First-principles data

Sb substituting for W in amorphous W$_{36}$Si$_{14}$N$_{50}$, site-averaged by r2SCAN meta-GGA (remark: not checked against measurements; a learned potential made the glass; the glass settled further at some sites) -> substitutional defect formation energy (bulk Sb and bulk W reservoirs) 2.29 eV
hydroxylated m-HfO$_{2}$(001) with 7.6 bridging OH/nm², band of the antisymmetric Hf-O stretch of O bonded to two Hf and Mo (mixed with the skeletal bend at Mo bonded to Cl and five O; skeletal bend at Hf bonded to seven O; one mode per cell) at the reacting site after the step O-H* + MoO2Cl2 → O-MoO2Cl* + HCl, supercell cross-section 1.1 nm² by r2SCAN+rVV10 (remark: the product may have lower forms; less sure, as it couples to atoms that were held) -> contribution of the assigned motion to the band 22 %
gas-phase reaction MoH$_{2}$(O)Cl$_{2}$ + H$_{2}$ → MoH$_{3}$(O)Cl + HCl by ωB97M-V//ωB97X-D3(BJ) (ωB97X-V for some structures) -> Eckart tunneling coefficient of the highest-lying transition state at 100 °C 1.4, Eckart tunneling coefficient of the highest-lying transition state at 200 °C 1.2, Eckart tunneling coefficient of the highest-lying transition state at 300 °C 1.2, Eckart tunneling coefficient of the highest-lying transition state at 400 °C 1.1
gas-phase dissociation Co(vtms)(CO)2(NO) → Co(vtms)(CO)2 + NO, vtms: vinyltrimethylsilane by r2SCAN-D4//ωB97X-D3(BJ) (remark: not checked against measurements) -> BDE at 0 K 2.04 eV
fluorinated β-Ga$_{2}$O$_{3}$(010), θ(F) = 11.6 nm⁻², ligand transfer F* + SiCl(CH3)3 → Cl* + SiF(CH3)3, which hands Cl to a top Ga atom (originally bonded to 3 F and 2 O), 1.37 nm^2 surface supercell by ωB97M-V//r2SCAN+rVV10 (remark: not checked against measurements; the surface is metastable, as it has a lower form) -> E$_{ads}$ before reaction (negative = bound) -1.03 eV, net reaction energy including product desorption, relative to the separated reactants -0.77 eV, energy of the adsorbed products relative to the separated reactants, before desorption -1.72 eV, desorption energy of the product molecule 0.95 eV
Ia-3 phase of In$_{2}$O$_{3}$ with antimony incorporated at 1.56% of its indium sites (4.8×10²⁰ dopants per cm³), uncharged dopants in a regular array, each next to 6 oxygen atoms, r2SCAN lattice as before doping, SOC ignored by LAK on r2SCAN geometries (remark: not checked against measurements) -> E$_{F}$ relative to the CB edge (undoped host, equal number of excess electrons, jellium countercharge) 1.174 eV
hydroxylated α-cristobalite SiO$_{2}$(101) (single silanols, 4.9 OH/nm²), O atom (in C9H17N2O3Zr; bonded to 2 O) of the adsorbed product of the step O-Zr(C5H5)(NMe2)2* + O3 → O-Zr(NMe2)2(C5H5O3)* (earlier: ZrCp(NMe2)3 binds at O-H and loses NMe2 as HNMe2), surface concentration Γ = 0.61 nm⁻² by PBEsol ΔSCF on r2SCAN+rVV10 geometries (remark: its lab check passed, but had no case like this; the product may have lower forms; less sure, as electrons probably drifted into a level that the hole pulls down) -> O 1s core ionization energy (relative to the vacuum level of the surface with no adsorbate, calibrated using one experimental peak) 540.07 eV, oxygen 1s core-electron binding energy shift (ΔCEBE) from the same level in the substrate 2.13 eV
fluorinated monoclinic ZrO2(-111), with 18.0 F per nm², ligand transfer F* + TiCl4 → Cl* + TiFCl3, which hands Cl to a top Zr atom (originally bonded to 5 F and 3 O; already with 1 Cl in place of as many F), 1.33 nm² cell by rev-vdW-DF2//r2SCAN+rVV10 (remark: not checked against measurements; the ligand ends on another atom; the starting surface has a lower form; the surface is metastable, as it has a lower form) -> ΔE$_{rxn}$ from the most strongly bound state found to the separated products 0.83 eV
the reaction Si2H6* + F* → SiH3SiH2* + HF* on Si-terminated IrSi(011) (axes b < a < c) precovered with 5.1 F per nm², 1.57 nm² cell by r2SCAN+rVV10//rev-vdW-DF2 (remark: the same calculation in rev-vdW-DF2 missed its lab check on clean surfaces' barriers; the barrier may be too high, as the path starts above the reactants' lowest state; the saddle has no imaginary mode on a rigid slab; the clean surface's value is doubtful; DFT didn't follow the whole path) -> transition-state energy relative to that on the clean surface, both referenced to the gas phase 1.71 eV
cubic Y$_{2}$O$_{3}$, substitutional nickel on the yttrium site, Y site surrounded by 6 O atoms averaging 2.28 Å away, m$_{tot}$(q = -2) = 1 μB, m$_{tot}$(q = -3) = 0 μB, q = -2 not in its ground-state configuration by HSE06 hybrid DFT (remark: it has rearranged away from the named sites; such energies were too low in their lab check) -> optical ionization energy (vertical) for electron detrapping from charge -3 1.60 eV
HfZrO4 in Pc, Mg on Hf's site next to interstitial H, polar orthorhombic phase, Hf and Zr in alternate (001) planes, charge 0, spin 1/2, about C1 symmetry, nucleus: Mg with 7 O at 2.06 to 2.36 Å and 1 H at 2.14 Å, part of the defect, 2.1 Å from the atom with the most spin by DD-PBE0 on HSE06 geometries (remark: this charge is never the stable one) -> ²⁵Mg quadrupolar coupling constant C$_{Q}$ 7.06 MHz, Voronoi spin population of the atom -0.005 electrons
gaseous Ti(SH)4, name: tetrakis(sulfanyl)titanium by binary-encounter-Bethe (BEB) theory on G0W0 levels//ωB97X-D3(BJ) (remark: not checked against measurements) -> peak total electron-impact ionisation cross-section 20.7 Å², peak position of the electron-impact ionization cross section 62 eV